Computed values

formula, space group, method, density of electronic states g(E) within roughly 0.4 eV on either side of the Fermi level [states/eV per atom], near-EF spin polarization [%], maximum local spin moment [μ_B]
HfTi2CrC4 (hafnium titanium chromium carbide), #2, PBEsol, 0.423, 31.68, 1.025